Simulation summary

| compound | symmetry | case | theory | result |
|---|---|---|---|---|
| V4WRu | - | (110) film, ca. 8 Å thick, outermost ruthenium exchanged for iron | HSE06 | density of states within about 0.2 eV of the Fermi level 0.614 states/eV per atom |
| MgSc2Hf | R-3m, rhombohedral | (10-10) surface plane, film thickness 4.6 Å | r²SCAN | density of states within about 0.2 eV of the Fermi level 1.644 states/eV per atom |
| CeAgCd2 | Fm-3m, cubic | - | r2SCAN+SOC | density of states within about 0.2 eV of the Fermi level 0.587 states/eV per atom; largest spin moment on one atom 0.969 μB; largest orbital moment on one atom, in size 0.189 μB |
| SrIrIn2Ga2 | Pmma, orthorhombic | (001) surface plane, film thickness 14.5 Å | PBEsol | density of states within about 0.2 eV of the Fermi level 0.473 states/eV per atom |